Simulation summary

We ran r2SCAN+rVV10 on MoF6 adsorbed on a full inhibitor layer of pyridine (bound by pyridine → C5H4N* + ½ H2; 4.6 per nm²), less one molecule per cell, on clean Mo(110) (A = 1.54 nm² per cell) (remark: the inhibitors move aside, over an unknown barrier) and found that its shortest fluorine–molybdenum distance, from the molecule to the surface is 2.06 Å, its z-position of the precursor Mo relative to the top heavy atom of the undisturbed layer is -1.4 Å and its Q_Bader(adsorbate) is -2.11 e.